Computed values

formula; case; functional; remark; shortest bond length Ru-Ru [Å]; longest bond length Ru-Ru [Å]; bond length Ru-C (to the adsorbate) [Å]
Ru(0001) with a quarter monolayer of atomic oxygen adsorbed at hcp hollows in a (2×2) arrangement; "surface Ru atom (bonded to 9 Ru, and to C of the adsorbate; 1.2 Å below the adsorbate-free surface's top heavy atom) beside the adsorbed product of the step InMe3 → InMe2* + Me*, coverage = 0.99/nm2"; r2SCAN+rVV10; the product may have lower forms; 2.59; 2.72; 2.15